[optB88-vdW//rev-vdW-DF2] RhH(CO)₄(ads) → RhH(CO)₃(ads) + CO(ads) on O-covered Rh(111), initial O coverage 7.9 atoms nm⁻², in-plane cell area 1.01 nm² (remark: the same calculation in rev-vdW-DF2 missed its lab check on clean surfaces' barriers; the layer rearranges into a higher form than its reference, and a lower one may exist; the search may have missed a lower arrangement of the layer; no saddle, and the path may rise further): energy of the proposed path's top relative to the gas-phase reactant = -1.47 eV
[rev-vdW-DF2] decomposition of Al(CH₃)₂Cl* to Al(CH₃)₂* + Cl* over aluminum-terminated Al₃Ta(110) with preadsorbed tantalum (17.9 atoms/nm²), in-plane cell area 1.4 nm² (remark: this method missed its lab check on clean surfaces' barriers; no saddle was found on the path): energy of the proposed path's top relative to the gas-phase reactant = -3.29 eV
[optB88-vdW//rev-vdW-DF2] dissociation of adsorbed Al(CH₃)₂Cl into adsorbed Al(CH₃)₂ and Cl on Al/Sc-terminated Al₃Sc(111) at a preadsorbed Sc coverage of 10.3 nm⁻², in-plane cell area 1.16 nm² (remark: the same calculation in rev-vdW-DF2 missed its lab check on clean surfaces' barriers; no saddle was found on the path): energy of the proposed path's top relative to the gas-phase reactant = -2.89 eV
[rev-vdW-DF2] elementary step N₂O* → NO* + N* on N(CH₃)₂-covered Mo(110) with 4.5 preadsorbed N(CH₃)₂ per nm², in-plane cell area 1.12 nm² (remark: this method missed its lab check on clean surfaces' barriers; the layer rearranges into a higher form than its reference, and a lower one may exist; any barrier to entering the layer is left out; no saddle, as the path falls straight to the products): energy of the proposed path's top relative to the gas-phase reactant = -2.03 eV
[RPBE//rev-vdW-DF2] reaction O₃* → O₂* + O* on Ru(101̄5) precovered with 2.2 TMM per nm², 1.35 nm² cell, tmm: trimethylenemethane (remark: the layer has a lower arrangement that the search missed; the layer rearranges into a higher form than its reference, and a lower one may exist; the search may have missed a lower arrangement of the layer; the barrier may be far too high, as the top wasn't joined to the reactant; any barrier to entering the layer is left out; no saddle, as the path falls straight to the products; further bonds break past the saddle): energy of the proposed path's top relative to the gas-phase reactant = -2.58 eV
[optB88-vdW//rev-vdW-DF2] reaction CoCp(CO)2* → CoCp(CO)* + CO* on Co/Si-terminated CoSi(100) precovered with 20.5 Co per nm², in-plane cell area 1.56 nm² (remark: the same calculation in rev-vdW-DF2 missed its lab check on clean surfaces' barriers; no saddle was found on the path): energy of the proposed path's top relative to the gas-phase reactant = -3.08 eV
[RPBE//rev-vdW-DF2] reaction Si₂Cl₆* → 2 SiCl₃* on Si-terminated NbSi₂(101̄2) precovered with 13.7 F per nm², in-plane cell area 1.53 nm² (remark: the barrier may be too high, as the path starts above the reactants' lowest state; the surface itself rearranges; the layer rearranges into a higher form than its reference, and a lower one may exist; may include a further rebuilding of the surface; no saddle, and the path may rise further): energy of the proposed path's top relative to the gas-phase reactant = 3.86 eV
[rev-vdW-DF2] the reaction Ir(acac)(CO)2* → Ir(CO)2* + acac* on Ir(111) precovered with 11.2 Al per nm², 1.61 nm² cell, acac: acetylacetonate (remark: this method missed its lab check on clean surfaces' barriers; the surface itself rearranges; the layer rearranges into a higher form than its reference, and a lower one may exist; the search may have missed a lower arrangement of the layer; no saddle was found on the path): energy of the proposed path's top relative to the gas-phase reactant = -3.81 eV